First-principles data

Compound, Space group, Case, Method, Remark, Result
diamond-cubic Ge, Fd-3m, "C on Ge's site next to Sn on Ge's site, at the measured lattice, charge 0, atom: Sn with 1 C at 2.27 Å and 3 Ge at 2.62 Å, part of the defect", PBEsol ΔSCF on r2SCAN geometries, "such values missed their lab check, which had only other elements; one k-point can split like atoms by about 0.3 eV", Sn 3d BE shift referenced to the tin-on-germanium defect with charge 0 0.26 eV
rutile SnO2, P42/mnm, "N on O's site, charge -1, atom: Sn with 1 N at 2.01 Å and 5 O at 2.09 to 2.10 Å, 2.0 Å from the defect", r2SCAN ΔSCF, "such values missed their lab check, which had only other elements", Sn 3d core-level binding energy shift from the defect-free crystal -0.88 eV; initial-state Sn 3d binding-energy shift with respect to the pristine crystal -0.78 eV; final-state contribution to the Sn 3d core-level shift relative to the perfect crystal -0.10 eV
monoclinic hafnium(IV) oxide, -, "C_O-Sn_Hf associate, charge -2, on the O site with 4 Hf at 2.14 to 2.25 Å, atom: Sn with 1 C at 2.05 Å and 5 O at 2.07 to 2.34 Å, part of the defect", r2SCAN ΔSCF, "such values missed their lab check, which had only other elements", Sn 3d BE shift referenced to the tin-on-hafnium defect with charge 0 -1.30 eV; initial-state contribution to the Sn 3d core-level shift relative to substitutional Sn on the Hf site in charge state 0 -1.06 eV; Sn 3d XPS shift due to final-state effects (referenced to tin substituting for hafnium in the 0 charge state) -0.24 eV
diamond cubic elemental silicon, No. 227, "Sn_Si-Na_i associate, charge +1, atom: Sn with 4 Si at 2.52 to 2.62 Å and 1 Na at 2.83 Å, part of the defect", PBEsol ΔSCF on r2SCAN geometries, "such values missed their lab check, which had only other elements; one k-point can split like atoms by about 0.3 eV", Sn 3d BE shift referenced to the tin-on-silicon defect with charge 0 0.37 eV